When Ir7Ru3 [C2/m] is calculated with r2SCAN, the reflectivity (450 nm) is 75 %, the reflectivity (550 nm) is 74 %, the reflectivity (633 nm) is 75 % and the reflectivity (650 nm) is 75 %.

When CuNbGe2 [P4/nmm] is calculated with r2SCAN, the reflectivity (450 nm) is 55 %, the reflectivity (550 nm) is 55 %, the reflectivity (633 nm) is 56 % and the reflectivity (650 nm) is 56 %.

We ran r2SCAN on Y6Cu5 [Immm] and found that its reflectivity (450 nm) is 38 %, its reflectivity (550 nm) is 44 %, its reflectivity (633 nm) is 53 % and its reflectivity (650 nm) is 55 %.

We ran r2SCAN on AlRuVTi [F-43m] and found that its reflectivity (450 nm) is 60 %, its reflectivity (550 nm) is 51 %, its reflectivity (633 nm) is 49 % and its reflectivity (650 nm) is 49 %.

We ran r2SCAN on Al2PdNi2 [P4/mbm] and found that its reflectivity (450 nm) is 51 %, its reflectivity (550 nm) is 50 %, its reflectivity (633 nm) is 56 % and its reflectivity (650 nm) is 58 %.

We ran r2SCAN on BiInPd2 [P4/mmm] and found that its reflectivity (450 nm) is 57 %, its reflectivity (550 nm) is 62 %, its reflectivity (633 nm) is 59 % and its reflectivity (650 nm) is 57 %.

When Zn3Au6Sr2 [R-3c] is calculated with r2SCAN, the reflectivity (450 nm) is 62 %, the reflectivity (550 nm) is 65 %, the reflectivity (633 nm) is 61 % and the reflectivity (650 nm) is 60 %.

We ran r2SCAN on Ru4MgSc5 [P4/mmm] and found that its reflectivity (450 nm) is 42 %, its reflectivity (550 nm) is 46 %, its reflectivity (633 nm) is 45 % and its reflectivity (650 nm) is 45 %.

We ran r2SCAN on RhLaGe2 [Immm] and found that its reflectivity (450 nm) is 44 %, its reflectivity (550 nm) is 48 %, its reflectivity (633 nm) is 46 % and its reflectivity (650 nm) is 46 %.

When AgZr2Ge2 [P4/mbm] is calculated with r2SCAN, the reflectivity (450 nm) is 47 %, the reflectivity (550 nm) is 47 %, the reflectivity (633 nm) is 46 % and the reflectivity (650 nm) is 46 %.

When Sn6Rh4Mg [I-42m] is calculated with r2SCAN, the reflectivity (450 nm) is 49 %, the reflectivity (550 nm) is 48 %, the reflectivity (633 nm) is 45 % and the reflectivity (650 nm) is 44 %.

When AlZnCu2 [Pmm2] is calculated with r2SCAN, the reflectivity (450 nm) is 63 %, the reflectivity (550 nm) is 55 %, the reflectivity (633 nm) is 42 % and the reflectivity (650 nm) is 41 %.

When AlPtSi [F-43m] is calculated with r2SCAN, the reflectivity (450 nm) is 23 %, the reflectivity (550 nm) is 34 %, the reflectivity (633 nm) is 77 % and the reflectivity (650 nm) is 80 %.

When BiNb6Ta [Pm-3] is calculated with r2SCAN, the reflectivity (450 nm) is 57 %, the reflectivity (550 nm) is 58 %, the reflectivity (633 nm) is 60 % and the reflectivity (650 nm) is 61 %.

When Zn4NiY [P-6m2] is calculated with r2SCAN, the reflectivity (450 nm) is 45 %, the reflectivity (550 nm) is 49 %, the reflectivity (633 nm) is 52 % and the reflectivity (650 nm) is 54 %.

When Rh3V12Si [Pmmm] is calculated with r2SCAN, the reflectivity (450 nm) is 62 %, the reflectivity (550 nm) is 68 %, the reflectivity (633 nm) is 68 % and the reflectivity (650 nm) is 68 %.

We ran r2SCAN on Ga [C2/m] and found that its reflectivity (450 nm) is 87 %, its reflectivity (550 nm) is 86 %, its reflectivity (633 nm) is 83 % and its reflectivity (650 nm) is 83 %.

We ran r2SCAN on C15b Laves phase SnCu4Mg and found that its reflectivity (450 nm) is 67 %, its reflectivity (550 nm) is 73 %, its reflectivity (633 nm) is 76 % and its reflectivity (650 nm) is 77 %.

When MoFeSb [F-43m] is calculated with r2SCAN, the reflectivity (450 nm) is 51 %, the reflectivity (550 nm) is 51 %, the reflectivity (633 nm) is 61 % and the reflectivity (650 nm) is 62 %.

We ran r2SCAN on Ba2PdO4 [I4/mmm] and found that its reflectivity (450 nm) is 13 %, its reflectivity (550 nm) is 25 %, its reflectivity (633 nm) is 35 % and its reflectivity (650 nm) is 33 %.

When Be5Rh6As [Cmmm] is calculated with r2SCAN, the reflectivity (450 nm) is 47 %, the reflectivity (550 nm) is 46 %, the reflectivity (633 nm) is 46 % and the reflectivity (650 nm) is 46 %.

When ZnIn4 [I4/mmm] is calculated with r2SCAN, the reflectivity (450 nm) is 92 %, the reflectivity (550 nm) is 92 %, the reflectivity (633 nm) is 92 % and the reflectivity (650 nm) is 92 %.

We ran r2SCAN on SnPdAs2 [C2/m] and found that its reflectivity (450 nm) is 58 %, its reflectivity (550 nm) is 56 %, its reflectivity (633 nm) is 57 % and its reflectivity (650 nm) is 58 %.

When Pd7HfAs2 [I4/mmm] is calculated with r2SCAN, the reflectivity (450 nm) is 57 %, the reflectivity (550 nm) is 54 %, the reflectivity (633 nm) is 57 % and the reflectivity (650 nm) is 57 %.